Calculated properties

Compound, Symmetry, Theory, Remark, Energy of formation [eV/atom]
ordered La3In0.5Ga0.5, "P-6m2, no. 187", PET-MAD-S 1.6 (machine-learned potential), -, -0.36
GaPd2La, "P63/mmc, no. 194", BEEF-vdW, -, -0.83
HfGeO4 (hafnium germanate), "P-4m2, no. 115", GGA-PBEsol, -, -2.48
Cd2RaP2, "P-3m1, no. 164", r²SCAN, -, -0.67
CuLiRbP, "P21/m, no. 11", GGA-PBEsol, -, -0.39
Pd4Co4Si3Ge, I4mm, GGA-PBEsol, -, -0.54
MoHfS3Te, "P3m1, no. 156", r²SCAN, doubtful: it includes the strain energy of another functional's geometry, -0.91
Ni2Ag7, "Fmmm, no. 69", GGA-PBEsol, -, 0.14
CoAlSi, Pnma, RPA@r2SCAN, -, -0.36
PdAuAl2, P4/mmm, HSE, doubtful: it includes the strain energy of another functional's geometry, -0.67
Pb5S2Se2Te, "C2/m, no. 12", PET-OMAD-S (machine-learned potential), -, -0.49
PdCoTi2, "P4/mmm, no. 123", MACE-MPA-0 (machine-learned potential), -, -0.45